First-principles data

formula & space group & system & method & remark & result \\
\hline
In3GaAs3Bi & P4/mmm & - & WC & - & DOS near E$_F$ (about ±0.2 eV) 0.529 states/eV per atom \\
CaSeO3 & P21/c & +1.5% biaxial strain in the (010) plane & r²SCANh & - & computed band gap 5.53 eV \\
niobium tungsten molybdenum sulfide NbWMoS$_6$ & P3m1, trigonal & - & r²SCAN+rVV10 & - & DOS near E$_F$ (about ±0.2 eV) 0.291 states/eV per atom; shear modulus (VRH average) 37.99 GPa; polycrystalline Young's modulus (Hill) 93.57 GPa; single-crystal elastic constant C11 225.0 GPa; single-crystal elastic constant C12 65.79 GPa; single-crystal elastic constant C13 11.74 GPa \\
V-Cr-Ir compound VCrIr$_6$ & P4/mmm, tetragonal & - & revTPSS & - & reflectivity at 589 nm 66.92 %; index of refraction at 589 nm 4.600; extinction coefficient at 589 nm 4.926; index of refraction at 193 nm 1.000; extinction coefficient at 193 nm 2.171 \\
Y-In-Ga compound Y$_2$InGa & P4/mmm, tetragonal & - & DFT-PBEsol & - & density ρ 6.357 g/cc; average distance from each atom to its closest neighbor 3.105 Å; unit-cell edge length a 3.482 Å; c 7.808 Å; ⟨d$_{NN}$⟩ (Y site, 14-fold coordination) 3.349 Å \\
Ca$_3$AsBrCl$_2$ & P4/mmm, tetragonal & - & DFT-PBEsol & - & static dielectric constant 11.5 \\
Ru-Cu compound Ru$_2$Cu$_7$ & Immm, orthorhombic & - & DFT-PBEsol & - & ΔE$_f$ 0.08 eV atom⁻¹ \\
Ir-Co-Ni compound Ir$_{12}$Co$_2$Ni & I4/m, tetragonal & +1.6% biaxial strain parallel to (001), zero out-of-plane strain & PBEsol+DMFT & - & maximum PM-phase persistent d-shell moment 0.610 Bohr magnetons; highest instantaneous on-site magnetic moment of the d electrons 1.605 Bohr magnetons; mass enhancement m*/m 1.305 \\
calcium vanadium oxide Ca$_2$V$_3$O$_8$ & C2/m, monoclinic & +0.75% isotropic strain within the (001) plane & DFT-PBEsol & - & total magnetic moment per atom 0.23 μ_B/atom \\
Cs$_5$AuO$_2$Te & P4/mmm, tetragonal & -0.75% uniaxial strain parallel to [001] & DFT-PBEsol & - & onset of the high-absorption region (α ≥ 10/μm) 2.556 eV; reflectivity at 589 nm 16.59 %; index of refraction at 589 nm 2.372; extinction coefficient at 589 nm 0.062; index of refraction at 193 nm 1.563; extinction coefficient at 193 nm 1.044 \\
CrAsS2 & C2/m & - & SevenNet-l3i5 (machine-learned potential) & doubtful: it relaxed to a cell whose proportions differ from the given one's by over 8% & Debye temperature derived from elastic moduli 335.7 K \\
Zr$_6$O$_3$N & R$\bar{3}$, rhombohedral & - & DFT-PBEsol & - & DOS near E$_F$ (about ±0.4 eV) 0.412 states/eV per atom; energy difference ΔE with respect to the R3 ordered configuration 3.489 meV atom⁻¹ \\